Computed values

According to r2SCAN+rVV10, a surface Ru atom (bonded to H and 9 Ru, and to Al of the adsorbate; 1.2 Å below the adsorbate-free surface's top heavy atom) beside reacted AlHMe2 (split into CH4Al (on O and Ru) and CH3 (on Ru)) on Ru(0001), with a quarter layer of O in hcp hollows (2×2) (coverage 0.99 per nm²) (remark: other products may be lower) has a d(Ru–H) of 1.66 Å, a shortest Ru-Ru bond distance of 2.62 Å, a longest Ru–Ru bond of 2.73 Å and a Ru–Al bond length to the adsorbate of 2.49 Å.